{"compound": "SiI2N(C(CH3)(NCH(CH3)2))(CH(CH3)2) adsorbed on Si-terminated CoSi2(111)", "method": "optB88-vdW//rev-vdW-DF2", "remark": "the same calculation in rev-vdW-DF2 missed its lab check", "formation energy with gas-phase CH4, NH3, SiH4, HI and H2 molecules as reference [eV]": 2.67}
{"compound": "Al(dmap) adsorbed on Al-terminated θ-CuAl2(001) precovered with 2.7 dmap per nm²", "system": "1.83 nm² cell, dmap: 1-dimethylamino-2-propoxide", "method": "RPBE//rev-vdW-DF2", "remark": "the same calculation in rev-vdW-DF2 missed its lab check on clean surfaces; the surface itself rearranges; the search may have missed a lower arrangement of the layer", "formation energy w.r.t. Al(s) + CH4(g) + H2O(g) + NH3(g) + H2(g) [eV]": 6.31}
{"compound": "amorphous indium zinc oxide (1:5 In:Zn) with one O replaced by N", "system": "at an O site originally bonded to Zn at 1.98 Å, Zn at 2.01 Å, In at 2.16 Å, In at 2.23 Å, Fermi level at the conduction band minimum, against ½N2 and ½O2", "method": "DD-PBE0", "remark": "a learned potential made the glass; not checked against measurements, and a related check on crystals missed; a single hole may be bound too weakly; one site in one model", "E_form, charge state 0 [eV]": 4.76}
{"compound": "SiHCl2 adsorbed on Si-terminated NbSi2(10-12)", "method": "optB88-vdW//rev-vdW-DF2", "remark": "the same calculation in rev-vdW-DF2 missed its lab check", "ΔEf (vs. HCl(g), SiH4(g), H2(g)) [eV]": -2.51}
{"compound": "Ru(CH3C(CH)C(CH2)CH3) adsorbed on Ru(10-11)", "method": "optB88-vdW//rev-vdW-DF2", "remark": "the same calculation in rev-vdW-DF2 missed its lab check", "formation energy, ΔE_form, using solid Ru, CH4 gas and H2 gas as references [eV]": 4.44}
{"compound": "SiCl2SiCl3 adsorbate on the Si termination of TiSi(210) (axis convention b < c < a)", "method": "optB88-vdW//rev-vdW-DF2", "remark": "the same calculation in rev-vdW-DF2 missed its lab check", "ΔEf (vs. HCl(g), SiH4(g), H2(g)) [eV]": -6.25}
{"compound": "interstitial F in amorphous In-Ga-Zn oxide (In:Ga:Zn = 2:1:2)", "system": "mean over sites, Fermi level at the conduction band minimum, against ½F2", "method": "r²SCAN", "remark": "a learned potential made the glass; not checked against measurements", "E_form, charge state -1 [eV]": -2.93}
{"compound": "Cu(111) with adsorbed CH3C(N)NCCH2", "method": "RPBE//rev-vdW-DF2", "remark": "the same calculation in rev-vdW-DF2 missed its lab check", "ΔEf (vs. CH4(g), NH3(g), H2(g)) [eV]": 8.25}
{"compound": "Co(0001) with adsorbed CH2C(O)CHC(CH2)O", "method": "RPBE//rev-vdW-DF2", "remark": "the same calculation in rev-vdW-DF2 missed its lab check", "ΔEf (vs. CH4(g), H2O(g), H2(g)) [eV]": 7.82}
{"compound": "atomic O adsorbed on Rh(111) precovered with 1.9 (Cp) per nm²", "system": "1.57 nm² cell", "method": "r2SCAN+rVV10//rev-vdW-DF2", "remark": "the same calculation in rev-vdW-DF2 missed its lab check on clean surfaces; the slab's lower magnetic state isn't used", "formation energy with H2O(g) and H2(g) as reference states [eV]": 0.15}
{"compound": "N2_i molecule in a-In-Ga-Zn-O at an In:Ga:Zn atomic ratio of 5:1:6", "system": "at a site beside a void where it rests at charge 0 as an N2 molecule, with N bonded to Zn at 2.43 Å, and N bonded to no metal, Fermi level at the conduction band minimum, against N2 gas", "method": "DD-PBE0", "remark": "a learned potential made the glass; not checked against measurements; without dispersion; one site in one model", "E_form, charge state 0 [eV]": 0.89}
{"compound": "(CH3)3CN on Cl/Mo(110) at an Cl precoverage of 7.1 atoms/nm²", "system": "1.12 nm² cell", "method": "rev-vdW-DF2", "remark": "this method missed its lab check on clean surfaces", "ΔEf (vs. CH4(g), NH3(g), H2(g)) [eV]": 1.92, "change in adsorbate binding energy from the clean surface (positive = weakened, negative = strengthened) [eV]": 1.25}
{"compound": "F at an interstitial site in amorphous In-Ga oxide (In:Ga = 3:1 at. ratio)", "system": "at a site where it rests at charge -1 as a fluoride ion, with F bonded to Ga at 2.02 Å, In at 2.40 Å, In at 2.43 Å, Fermi level at the conduction band minimum, against ½F2", "method": "r²SCAN", "remark": "a learned potential made the glass; not checked against measurements; one site in one model", "E_form, charge state -1 [eV]": -2.52}
{"compound": "cyclo[CCHCHCHCH]* on Hf/N-terminated HfN(100)", "method": "rev-vdW-DF2", "remark": "this method missed its lab check; the program warned about an electronic state", "formation energy with CH4(g) and H2(g) as reference states [eV]": 4.76}
{"compound": "one added water molecule (whole or as two hydroxyls) in amorphous In-Zn oxide (In:Zn = 2:1)", "system": "at a site beside a void where it rests at charge 0 as two hydroxyls, with O bonded to Zn at 1.94 Å, In at 2.24 Å, and O bonded to Zn at 2.10 Å, In at 2.21 Å, In at 2.25 Å, Fermi level at the conduction band minimum, against water vapour", "method": "DD-PBE0", "remark": "a learned potential made the glass; not checked against measurements, and a related check on crystals missed; without dispersion; one site in one model", "E_form, charge state 0 [eV]": -2.13}
{"compound": "adsorbed SiH2F on Co/Si-terminated CoSi(100)", "method": "optB88-vdW//rev-vdW-DF2", "remark": "the same calculation in rev-vdW-DF2 missed its lab check", "ΔEf (vs. HF(g), SiH4(g), H2(g)) [eV]": -2.31}
{"compound": "interstitial H near the interface of SiO2 on the polar faces of 4H-SiC", "system": "1.5 Å into the amorphous SiO2 from interface 2, the C face, (000-1), of 4H-SiC against SiO2, bonded to 2 O at charge +1, bonded to 1 O at charge -1, Fermi level at the VBM of 4H-SiC, against H2 molecules", "method": "HSE06", "remark": "one site in one model; includes a wider rearrangement of the stack; the H stays a proton, with its electrons on the stack's own atoms; not converged with the cell's size; its depth differs with its charge; not checked against measurements", "E_form(q = -1) [eV]": 2.46}
{"compound": "an interstitial N2 molecule in amorphous In-Ga-Zn oxide (In:Ga:Zn = 1:1:4)", "system": "at a site beside a void where it rests at charge 0 as an N2 molecule, with N bonded to no metal, and N bonded to no metal, Fermi level at the conduction band minimum, against N2 gas", "method": "HSE06 (relaxed in HSE06)", "remark": "a learned potential made the glass; not checked against measurements; without dispersion; one site in one model", "E_form, charge state 0 [eV]": 1.24}
{"compound": "adsorbed N(CH3)2 on the Al-terminated γ-TiAl(110) surface", "method": "r2SCAN+rVV10//rev-vdW-DF2", "remark": "the same calculation in rev-vdW-DF2 missed its lab check; the slab's lower magnetic state isn't used", "ΔEf (vs. CH4(g), NH3(g), H2(g)) [eV]": 1.16}
{"compound": "SiH3SiH2SiH2 adsorbed on Si-terminated NiSi2(111)", "method": "r2SCAN+rVV10//rev-vdW-DF2", "remark": "the same calculation in rev-vdW-DF2 missed its lab check; some starts fell apart, so it may be short-lived", "formation energy with SiH4(g) and H2(g) as reference states [eV]": -0.85}
{"compound": "adsorbed PF on Al/Ir-terminated IrAl(110)", "method": "rev-vdW-DF2", "remark": "this method missed its lab check; an adsorbate has partly split", "ΔEf (vs. HF(g), PH3(g), H2(g)) [eV]": -2.05}
{"compound": "adsorbed Ti(HF)(NH)F3 on N/Ti-terminated TiN(100)", "method": "RPBE//rev-vdW-DF2", "remark": "the same calculation in rev-vdW-DF2 missed its lab check; some starts fell apart, so it may be short-lived", "formation energy relative to Ti(s), HF(g), NH3(g) and H2(g) [eV]": -6.19}
{"compound": "CHCHCHCHCH* on NiSi(010) (Ni/Si termination, cell with b < a < c)", "method": "optB88-vdW//rev-vdW-DF2", "remark": "the same calculation in rev-vdW-DF2 missed its lab check; the surface itself rearranges", "formation energy with CH4(g) and H2(g) as reference states [eV]": 4.55}
{"compound": "O vacancy near the interface of HfO2 on SiO2 on Si(001)", "system": "3.5 Å into the amorphous HfO2 from interface 2, the first interface of SiO2 with HfO2, at a site bonded to 3 Hf, Fermi level at the VBM of Si, against O2 molecules", "method": "HISS", "remark": "one site in one model; the defect moves or rebonds away from this site; a lower structure may be missing; not checked against measurements", "E_form(q = +2) [eV]": 3.07}